Simulation summary

Compound & Symmetry & Case & Theory & Remark & Result \\
\hline
In monomer on Pd(111) & - & - & RPBE & the same calculation in r2SCAN+rVV10 missed its lab check on metal adatoms; the slab's magnetism may be an artefact & adatom binding energy relative to the free atom (negative = bound) -3.165 eV \\
amorphous InGaZnO4 with 6.9 OH per nm² & - & band of the twist of CH2 bonded to C and N (mixed with the rock of CH3 bonded to C; the lower in wavenumber of 2 such; one mode per cell) at the reacting site before the step O-SiH2(NEt2)* + H2O → O-SiH2(OH)* + HNEt2 (earlier: SiH2(NEt2)2 binds at O-H and loses NEt2 as HNEt2), 1.2 nm² cell & PBEsol & such values missed their lab check in r2SCAN+rVV10; one small patch, and a learned potential made the glass & band position (harmonic approximation) 1260 cm⁻¹ \\
hydroxylated α-cristobalite SiO2(101) (single silanols, 4.9 OH/nm²) & - & band of the Hf-Cl stretch of Cl bonded to Hf (2 modes per cell) at the reacting site after the step O-HfCl3* + tBuOH → O-HfCl2(OtBu)* + HCl (earlier: HfCl4 binds at O-H and loses Cl as HCl), in-plane cell area of 1.6 nm² & r2SCAN+rVV10 & the product may have lower forms & d_avg of the bonds involved in the stretching mode 2.351 angstrom; interatomic force constant along the bond axis, from the Cartesian Hessian 12.3 eV/Å² \\
NTa & P-6m2 & interstitial Mg (Mg_i) diffusion & RPBE on r2SCAN geometries & not checked against measurements & barrier to migration parallel to the (001) plane 2.60 eV; upper limit on the migration energy for diffusion in all three dimensions 4.26 eV; solution energy at the highest saddle point, relative to bulk Mg 12.55 eV \\
Si & Fd-3m & interstitial Be at the Frank partial of interstitial type, Burgers vector 1/3⟨111⟩, line along ⟨110⟩, fault plane (111), core structure: 5/7 ring, with every atom fourfold, one defect per 15.4 Å of line & r2SCAN & this method missed its lab check & segregation energy from the bulk (charge state +1) to the dislocation core (charge state 0), Fermi level at mid-gap, sign chosen so that positive means attraction 1.20 eV; segregation energy to the dislocation for charge state +2, sign chosen so that positive means attraction 0.88 eV; segregation energy to the dislocation for charge state +1, sign chosen so that positive means attraction 0.85 eV; segregation energy to the dislocation for charge state 0, sign chosen so that positive means attraction 1.37 eV \\
the reaction SiF2(CH3)2* → SiF2CH3* + CH3* on Pt(111) & - & - & r2SCAN+rVV10//rev-vdW-DF2 & not checked against measurements & ΔE_rxn (species adsorbed separately) -1.12 eV \\
bare rutile TiO2(110) & - & surface Ti atom (bonded to 5 O, and to N of the adsorbate; 0.9 Å below the adsorbate-free surface's top heavy atom) beside reacted Hf(NMe2)4 (split into C6H18HfN3 (on O and Ti) and C2H6N (on Ti)), coverage 0.87 per nm² & PBEsol ΔSCF on r2SCAN+rVV10 geometries & its lab check passed, but had no case like this; its calibration, in a metal, may not carry over; other products may be lower; less sure, as electrons probably drifted into a level that the hole pulls down; less sure for a transition metal in a compound & Ti 2p3/2 core ionization energy (relative to the vacuum level of the surface with no adsorbate, calibrated using one experimental peak) 463.03 eV \\
clean Ni(111) & - & ordered monolayer of the alkyne C10H18 (R-C≡CH → RCC* + ½ H2, R = octyl), grafting density 5.5 molecules/nm², 2 per simulation cell & optB88-vdW on rev-vdW-DF2 geometries & not checked against measurements; noisy by about 0.05 eV & bare-substrate work function 5.39 eV \\
amorphous oxide of Ga and Zn in the atomic ratio 2:1 & - & Ga atom (bonded to 4 O at 1.81 to 1.87 Å) (the 2nd highest in coupling of 3 such), defect-free, melt-quenched sample 5 & LAK on r2SCAN geometries & such values missed their lab check; a learned potential made the glass & ⁷¹Ga NMR quadrupolar coupling parameter C_Q 14.7 MHz \\
a-InGaZnO (In:Ga:Zn = 1:1:2) & - & O atom (bonded to 1 In and 2 Zn; 2.90 Å from the defect) at an O vacancy (charge 0; the missing O was bonded to 2 Ga and 1 Zn; nearest metals Ga at 1.5 Å, Ga at 1.7 Å, Zn at 2.0 Å, Zn at 3.5 Å and Ga at 3.6 Å) & LAK on r2SCAN geometries & such values missed their lab check; a learned potential made the glass & ¹⁷O NMR quadrupolar coupling parameter C_Q 3.28 MHz \\
WSSe bilayer sliding from AbA BcB to AbA CaC stacking, lower layer S-W-Se and upper layer Se-W-S from the bottom & - & under 8 GPa of vertical compressive stress, atomic planes lettered upward, capitals mark anions & optB86b-vdW & not checked against measurements; sensitive to the choice of valence shells & sliding energy barrier 59.82 meV per unit cell; interlayer sliding barrier per unit area 6.614 meV/Å²; max. interlayer shear stress 1776 MPa \\
clausthalite (PbSe) & - & As at an interstitial site & r2SCAN+rVV10 & - & nearest-neighbour As–Se distance, charge state +3 2.54 angstrom; nearest-neighbour As–Se distance, charge state +1 2.56 angstrom; nearest-neighbour As–Se distance, charge state -1 2.32 angstrom \\
a-HfO2 on a-InGa3Zn2O8 & - & In atom (bonded to 3 O at 2.08 to 2.15 Å and 1 N at 2.17 Å; bonded to the added N; 6.0 Å into the amorphous InGa3Zn2O8 from the other interface) at N on O's site with added H (charge 0; 4.9 Å into the amorphous InGa3Zn2O8 from the interface) in a stack & PBEsol ΔSCF on HSE06 geometries & atoms' shifts narrowly missed their lab check; one small model of the interface; includes a wider rearrangement of the stack & In 3d core-level shift relative to the same atom in the defect-free structure -0.15 eV; initial-state In 3d binding energy shift relative to the same atom in the defect-free structure -0.04 eV; final-state relaxation contribution to the In 3d BE shift vs. the same atom with no defect -0.11 eV \\
cassiterite (O2Sn) & - & Cr replacing Sn, net magnetization 2 μB (q = 0), 3 μB (q = -1) & DD-r2SCAN & such barriers missed their lab check, and real ones can be far lower & electron capture barrier Eb (classical, CCD, initial charge state q = 0) 0.42 eV; Marcus activation energy for electron capture by the defect in charge state 0 0.45 eV; Marcus barrier for hole capture in charge state -1 0.24 eV \\
elementary step AlH(CH3)* → AlH* + CH3* on RuAl(110) with mixed Al/Ru termination & - & - & r2SCAN+rVV10//rev-vdW-DF2 & this method puts whole depositions too far uphill; the slab's lower magnetic state isn't used & ΔE_rxn (species adsorbed separately) 0.67 eV \\
bare wurtzite ZnO(10-10) & - & O atom (in C4H10AlO; bonded to C and Al, and to Zn of the surface) of the adsorbed product of the step AlMe2(OiPr) → AlMe(OiPr)* + Me*, coverage 0.75 per nm² & r2SCAN on r2SCAN+rVV10 geometries & the product may have lower forms & Bader effective charge of oxygen in the ground state -1.34 e; Q_Bader of O (final state, incl. core-hole charge) -0.79 e; gain in QTAIM electron population of the adsorbate due to the core hole (exaggerates the charge transfer) 0.20 \\
gaseous B(vinyl)2 & - & name: divinylboron & binary-encounter-Bethe (BEB) theory on G0W0 levels//ωB97X-D3(BJ) & not checked against measurements & electron-impact total ionization cross section (TICS) at 8 eV 0.318 Å²; electron-impact total ionization cross section (TICS) at 10 eV 0.719 Å²; electron-impact total ionization cross section (TICS) at 12 eV 1.39 Å²; electron-impact total ionization cross section (TICS) at 15 eV 2.83 Å²; electron-impact total ionization cross section (TICS) at 20 eV 5.63 Å²; electron-impact total ionization cross section (TICS) at 30 eV 9.65 Å² \\
3C-GaP & - & Ga monovacancy adjacent to Mg replacing Ga, charge state -2 & r2SCAN & such values missed their lab check, which had only other elements; one k-point can split like atoms by about 0.3 eV & initial-state chemical shift of the phosphorus 2p binding energy for one atom 1.5 Å from the centre of the defect, referenced to the perfect lattice -0.11 eV; mean initial-state P 2p binding energy shift of 2 atoms at 2.8 Å from the defect centre, relative to the pristine crystal -1.40 eV; mean initial-state P 2p binding energy shift of 2 atoms at 3.2 Å from the defect centre, relative to the pristine crystal -1.17 eV; mean initial-state Ga 2p binding energy shift of 2 atoms at 3.3 Å from the defect centre, relative to the pristine crystal -0.43 eV; mean initial-state Ga 2p binding energy shift of 2 atoms at 3.4 Å from the defect centre, relative to the pristine crystal -0.91 eV; initial-state chemical shift of the phosphorus 2p binding energy for one atom 3.4 Å from the centre of the defect, referenced to the perfect lattice 0.36 eV \\
MgO2Zn & Pmc21 & Si replacing Mg, atomically ordered alloy, growth limit most favourable to defect formation, silicon and magnesium chemical potentials of -3.1 and -2.66 eV, respectively, measured from the elements & r2SCAN with HSE06 band edges & the host itself is unstable; the chemical potentials are unsure; not checked against measurements & charge-state +2 formation energy (EF at the VB maximum) -5.04 eV; energy of defect formation with the Fermi level at the gap centre -1.18 eV \\
reaction RuCl2(CO)3* → RuCl2(CO)2* + CO* on Ru/Si-terminated CsCl-type RuSi(110) precovered with 5.1 Cl per nm² & - & in-plane cell area 0.97 nm² & RPBE//rev-vdW-DF2 & the saddle has no imaginary mode on a rigid slab; the layer rearranges into a higher form than its reference, and a lower one may exist & saddle-point energy with respect to the gaseous reactant 1.17 eV; coverage-induced shift of the transition-state energy from its clean-surface value, both relative to the gas phase 2.00 eV \\
gaseous Nb(NH2) & - & name: amidoniobium & binary-encounter-Bethe (BEB) theory on G0W0 levels//ωB97X-D3(BJ) & not checked against measurements & rate coefficient for ionization by electron impact (Maxwell–Boltzmann distribution, k_BT_e = 2 eV) 2.3e-15 m³/s; rate coefficient for ionization by electron impact (Maxwell–Boltzmann distribution, k_BT_e = 3 eV) 9.9e-15 m³/s; rate coefficient for ionization by electron impact (Maxwell–Boltzmann distribution, k_BT_e = 5 eV) 3.6e-14 m³/s; rate coefficient for ionization by electron impact (Maxwell–Boltzmann distribution, k_BT_e = 10 eV) 1.2e-13 m³/s \\
an O vacancy in amorphous In-Ga-Sn oxide (In:Ga:Sn = 4:1:1) & - & mean over sites, Fermi level at the conduction band minimum, against ½O2 & r2SCAN & a learned potential made the glass; not checked against measurements; some of its traps are shallow in r2SCAN, and may ionise in a larger cell & defect formation energy, q = 0 3.58 eV \\
amorphous In-Ga-Zn oxide (In:Ga:Zn = 2:3:1) & - & O atom (bonded to 3 In; 2.57 Å from the defect) at an O vacancy (charge +2; the missing O was bonded to 1 In and 2 Ga; nearest metals Ga at 1.9 Å, In at 2.0 Å, Ga at 2.2 Å, In at 2.9 Å and Ga at 3.6 Å) & LAK on r2SCAN geometries & such values missed their lab check; a learned potential made the glass; includes a lasting rearrangement of the glass & ¹⁷O NMR quadrupolar coupling parameter C_Q 6.20 MHz \\
monoclinic O2Zr & - & O monovacancy adjacent to Ti replacing Zr, charge +1, spin 1/2, on the O site with 3 Zr at a mean 2.09 Å, about C1 symmetry, nucleus: O with 1 Ti at 1.95 Å and 2 Zr at 2.11 to 2.17 Å, 1.95 Å from the atom with the most spin & r2SCAN on HSE06 geometries & in a test radical the isotropic part was over 25% off the all-electron value & isotropic hyperfine parameter a for ¹⁷O 4.97 MHz; ¹⁷O dipolar hyperfine coupling T (A∥ = a_iso + 2T) -1.78 MHz \\